Computed values

In2N3Sc (space group #156), neutral antisite Sc on the In sublattice (ScIn) (site 1 of 2), 24 atoms per supercell, pure elements as reference by r2SCAN → defect formation enthalpy ΔHf -3.50 eV
CaHgBr2 (space group R-3m), (11-20) surface, 6.2 Å film by HSE06 → conduction band minimum below the vacuum level 2.01 eV
TaNbMnB4 (space group Imm2), Sn substituting for Ta, 1 in 5 by PBEsol → a 3.048 angstrom, lattice constant b 3.216 angstrom, unit-cell parameter c 13.69 angstrom, average nearest-neighbor distance at the 7-coordinate dopant site 2.475 angstrom, lattice volume change on a per-atom basis 1.031 %
R-Nb2O5 (space group C2/m), (010) surface, 9.6 Å film by PBEsol → conduction band minimum below the vacuum level 4.27 eV; vs observed: Nb2O5 (phase not stated): electron affinity 4.33 eV
CoCu3Al4 (space group P4/mmm) by PBEsol → enthalpy of formation -0.30 eV/atom
anticotunnite magnesium silicide(010) surface, 10.4 Å thick film by vdW-DF2 → electronic density of states near the Fermi level (within about 0.2 eV) 0.217 states/eV per atom
Bi6MoO12 (space group #148) by HSE06 → theoretical max. energy gap near EF 2.876 eV, theoretical energy separation between the highest filled and lowest empty states 2.876 eV
As3MoPTa3 (space group #8), neutral Ta vacancy (VTa) (site 1 of 3), simulation box of 24 atoms by HSE06 → electronic density of states near the Fermi level (within about 0.4 eV) 0.250 states/eV per atom
GaIn2Te3 (space group #139) by r2SCAN → electronic density of states near the Fermi level (within about 0.2 eV) 0.430 states/eV per atom
MgPbS2(100) surface (space group #12), 5.6 Å thick film by PBEsol → conduction band minimum below the vacuum level 2.98 eV
B4CrW3(100) surface (space group #44), 6.1 Å thick film by HSE06 → work function 4.47 eV
BaO6RuSb (space group #149), neutral interstitial Ba (Ba_i), 27 atoms per supercell, pure elements as reference by r2SCAN → defect formation enthalpy ΔHf -3.66 eV
Ga2InPd8(001) surface (space group #71), 6.1 Å thick film by r2SCAN → electronic density of states near the Fermi level (within about 0.2 eV) 0.520 states/eV per atom
Ir7Si6Ti4 (space group #229), Ta at the Ti position (TaTi), 1 out of 8 by LDA (remark: doubtful: it includes the strain energy of another functional's geometry) → substitution energy 1.34 eV
Fe8Pt(100) surface (space group #139), 17.1 Å thick film by vdW-DF2 → net magnetic moment μ 2.14 μ_B/atom
AsNbNi (space group #62) by r2SCAN+rVV10 → theoretical bandgap energy 0.00 eV
Co2GaIr(110) surface (space group #216), 4.1 Å thick film by vdW-DF (remark: doubtful: it includes the strain energy of another functional's geometry) → surface energy 1.59 J/m^2
MoN4Ta3 (space group #10) by PBEsol → frequency of the lowest Γ-point optical mode (negative values denote imaginary frequencies) 121.0 cm^-1
AlCuW (space group #151) by BLYP → electronic density of states near the Fermi level (within about 0.2 eV) 0.636 states/eV per atom
Pd2Se3 (space group #167), neutral Pd vacancy (VPd), simulation box of 30 atoms by LDA → electronic density of states near the Fermi level (within about 0.4 eV) 0.524 states/eV per atom
As4BrKO6 (space group #191) by GAM → theoretical max. energy gap near EF 3.045 eV, theoretical energy separation between the highest filled and lowest empty states 3.045 eV
HfPt8(100) surface (space group #139), 12.6 Å thick film by r2SCAN → mean nearest-neighbour distance 2.741 angstrom, film thickness measured between the outermost atomic centers 11.12 angstrom, minimum nearest-neighbour distance 2.721 angstrom
MgAl2O4 (space group Cmcm), Ti substituting for Al, 1 in 12 by DD-PBE0 → theoretical max. energy gap near EF 5.134 eV, theoretical energy separation between the highest filled and lowest empty states 5.134 eV, net magnetic moment of the simulation cell (spin only) 1 μB, maximum local spin moment 0.869 μB
Al3Ga2 (space group #166), neutral Al vacancy (VAl) (next to 6 Al and 6 Ga), simulation box of 65 atoms by PBEsol → electronic density of states near the Fermi level (within about 0.4 eV) 0.382 states/eV per atom